Simulation summary

crystal, space group, functional, hole conductivity effective mass (directional harmonic mean) [m0]
SnPN3, Amm2, DFT-LDA, 0.978